Compound, Space group, Case, Theory, Remark, Result
cubic KCu3MnS4, P-43m, -, HSEsol, -, net spin moment 0.3 μB/atom
YGa7N8, Cmmm, -, DFT (PBEsol), -, electronic DOS in a window of about ±0.4 eV centered on the Fermi energy 0.023 states/eV per atom
rhombohedral SnSi4, R-3m, in the GeSi4 lattice, DFT (PBE), -, calculated VBM–CBM gap 0.0 eV
orthorhombic Al5B2P7, Imm2, "(001) biaxial strain, ε = +1.5%", PET-OMat-S+D3(BJ) (machine-learned potential), -, E_strained − E_unstrained 4.042 meV atom⁻¹; half-trace of the in-plane stress tensor (compression negative) 2.438 GPa
orthorhombic Cd3BiAs, Cmme, -, PET-MAD-S 1.6 (machine-learned potential), doubtful: it relaxed to a cell whose proportions differ from the given one's by over 8%, average volume per atom 29 Å3/atom
trigonal Cd3MgSe3Te, P3m1, +0.5% axial strain in the [11-20] direction, HSE06@PBE, -, calculated VBM–CBM gap 1.4 eV
hexagonal Mn2AlAs3, P-6m2, -, r2SCAN meta-GGA, -, net spin moment 1.2 μB/atom
Cu3Au-type NbIr3, -, -, SevenNet-l3i5 (machine-learned potential), -, ΔE_f -0.6 eV/atom